Computed values

When the reaction Ru(hfac)2(CO)2* → Ru(hfac)(CO)2* + hfac* on Ru(0001) precovered with 0.6 hfac per nm² (1.59 nm² cell, hfac: hexafluoroacetylacetonate) is calculated with rev-vdW-DF2 (remark: this method missed its lab check on clean surfaces' barriers; an adsorbed state may be short-lived; DFT didn't follow the whole path), the E_a from the adsorbed reactant is 0.99 eV. We ran rev-vdW-DF2 on the reaction HCHO* → HCO* + H* on Rh(111) precovered with 3.0 PF3 per nm² (1.01 nm² cell) (remark: this method missed its lab check on clean surfaces' barriers) and found that its E_a from the adsorbed reactant is 0.15 eV, its E_a,rev (from separately adsorbed products) is 0.65 eV and its transition-state energy relative to that on the clean surface, both referenced to the gas phase is -0.01 eV. We ran optB88-vdW//rev-vdW-DF2 on the elementary step Ir(acac)3* → Ir(acac)2* + acac* on Ir(111) with 3.7 NH nm⁻² preadsorbed (1.61 nm² cell, acac: acetylacetonate) (remark: the same calculation in rev-vdW-DF2 missed its lab check on clean surfaces' barriers; the layer has a lower arrangement that the search missed; the search may have missed a lower arrangement of the layer) and found that its E_a from the adsorbed reactant is 1.53 eV.